AlN:Mg,Ta (25 and 12.5 cat%, respectively), layered hexagonal structure with the layers fixed flat, -1% biaxial strain relative to the wurtzite phase's (0001) plane, one Al30Mg12Ta6N48 SQS cell by LDA (remark: not checked against measurements) => energy relative to the wurtzite film 260.9 meV per formula unit
Gd-doped layered hexagonal GaN (8.33% of cation sites, layers held flat), +2% biaxial strain relative to the wurtzite phase's (0001) plane, one Ga44Gd4N48 SQS cell by r²SCAN+rVV10 (remark: not checked against measurements) => energy relative to the wurtzite film 423.2 meV per formula unit
Sc-doped layered hexagonal AlN (25% of cation sites, layers held flat), +3% biaxial strain relative to the wurtzite phase's (0001) plane, one Al36Sc12N48 SQS cell by r2SCAN (remark: not checked against measurements) => energy relative to the wurtzite film 111.4 meV per formula unit
Sc-doped layered hexagonal GaN (33.3% of cation sites, layers held flat), +2% biaxial strain relative to the wurtzite phase's (0001) plane, one Ga32Sc16N48 SQS cell by r²SCAN+rVV10 (remark: not checked against measurements) => energy relative to the wurtzite film 217.5 meV per formula unit
Gd-doped layered hexagonal AlN (16.7% of cation sites, layers held flat), +2% biaxial strain relative to the wurtzite phase's (0001) plane, one Al40Gd8N48 SQS cell by r2SCAN (remark: not checked against measurements) => energy relative to the wurtzite film 315.4 meV per formula unit
AlN:Zn,Si (8.33 and 8.33 cat%, respectively), layered hexagonal structure with the layers fixed flat, -2% biaxial strain relative to the wurtzite phase's (0001) plane, one Al40Zn4Si4N48 SQS cell by LDA (remark: not checked against measurements) => energy relative to the wurtzite film 586.3 meV per formula unit
Y-doped layered hexagonal GaN (8.33% of cation sites, layers held flat), -1% biaxial strain relative to the wurtzite phase's (0001) plane, one Ga44Y4N48 SQS cell by PBEsol (remark: not checked against measurements) => energy relative to the wurtzite film 525.3 meV per formula unit
Sc-doped layered hexagonal GaN (16.7% of cation sites, layers held flat), +3% biaxial strain relative to the wurtzite phase's (0001) plane, one Ga40Sc8N48 SQS cell by r²SCAN+rVV10 (remark: not checked against measurements) => energy relative to the wurtzite film 300.0 meV per formula unit
Lu-doped layered hexagonal AlN (16.7% of cation sites, layers held flat), -3% biaxial strain relative to the wurtzite phase's (0001) plane, one Al40Lu8N48 SQS cell by r²SCAN+rVV10 (remark: not checked against measurements) => energy relative to the wurtzite film 618.0 meV per formula unit
Sc-doped layered hexagonal AlN (41.7% of cation sites, layers held flat), +2% biaxial strain relative to the wurtzite phase's (0001) plane, one Al28Sc20N48 SQS cell by r2SCAN (remark: not checked against measurements) => energy relative to the wurtzite film 81.7 meV per formula unit
layered hexagonal (held flat) GaN with Lu on 8.33% of the cation sites, clamped to the wurtzite phase's (0001) plane at +3% biaxial strain, one quasi-random Ga44Lu4N48 cell by HSE06 on r²SCAN+rVV10 geometries (remark: not checked against measurements) => energy relative to the wurtzite film 386.2 meV per formula unit
La-doped layered hexagonal Al0.75Sc0.25N (8.33% of cation sites, layers held flat), +2% biaxial strain relative to the wurtzite phase's (0001) plane, one Al32Sc12La4N48 SQS cell by r²SCAN+rVV10 (remark: not checked against measurements) => energy relative to the wurtzite film 226.4 meV per formula unit
Gd-doped layered hexagonal GaN (16.7% of cation sites, layers held flat), -3% biaxial strain relative to the wurtzite phase's (0001) plane, one Ga40Gd8N48 SQS cell by LDA (remark: not checked against measurements) => energy relative to the wurtzite film 541.0 meV per formula unit
B-doped layered hexagonal Al0.67Sc0.33N (16.7% of cation sites, layers held flat), +3% biaxial strain relative to the wurtzite phase's (0001) plane, one Al24Sc16B8N48 SQS cell by PBEsol (remark: not checked against measurements) => energy relative to the wurtzite film 154.0 meV per formula unit
layered hexagonal (held flat) GaN with La on 8.33% of the cation sites, clamped to the wurtzite phase's (0001) plane at -1% biaxial strain, one quasi-random Ga44La4N48 cell by LDA (remark: not checked against measurements) => energy relative to the wurtzite film 535.8 meV per formula unit
layered hexagonal (held flat) GaN, clamped to the wurtzite phase's (0001) plane at -2% biaxial strain by r2SCAN (remark: not checked against measurements) => energy relative to the wurtzite film 683.9 meV per formula unit
Sc-doped layered hexagonal AlN (33.3% of cation sites, layers held flat), +1% biaxial strain relative to the wurtzite phase's (0001) plane, one Al32Sc16N48 SQS cell by r2SCAN (remark: not checked against measurements) => energy relative to the wurtzite film 178.9 meV per formula unit
AlN:Mg,Ta (16.7 and 8.33 cat%, respectively), layered hexagonal structure with the layers fixed flat, +1% biaxial strain relative to the wurtzite phase's (0001) plane, one Al36Mg8Ta4N48 SQS cell by HSE06 on r²SCAN+rVV10 geometries (remark: not checked against measurements) => energy relative to the wurtzite film 248.4 meV per formula unit
Lu-doped layered hexagonal AlN (33.3% of cation sites, layers held flat), 0% biaxial strain relative to the wurtzite phase's (0001) plane, one Al32Lu16N48 SQS cell by LDA (remark: not checked against measurements) => energy relative to the wurtzite film 283.3 meV per formula unit
layered hexagonal (held flat) ZnO, clamped to the wurtzite phase's (0001) plane at +1% biaxial strain by PBEsol (remark: not checked against measurements) => energy relative to the wurtzite film 198.6 meV per formula unit
Y-doped layered hexagonal Al0.75Sc0.25N (16.7% of cation sites, layers held flat), +2% biaxial strain relative to the wurtzite phase's (0001) plane, one Al28Sc12Y8N48 SQS cell by HSE06 on r²SCAN+rVV10 geometries (remark: not checked against measurements) => energy relative to the wurtzite film 136.7 meV per formula unit
Ga-doped layered hexagonal Al0.75Sc0.25N (16.7% of cation sites, layers held flat), 0% biaxial strain relative to the wurtzite phase's (0001) plane, one Al28Sc12Ga8N48 SQS cell by r2SCAN (remark: not checked against measurements) => energy relative to the wurtzite film 339.0 meV per formula unit
layered hexagonal (held flat) GaN with Sc on 50% of the cation sites, clamped to the wurtzite phase's (0001) plane at -1% biaxial strain, one quasi-random Ga24Sc24N48 cell by LDA (remark: not checked against measurements) => energy relative to the wurtzite film 200.4 meV per formula unit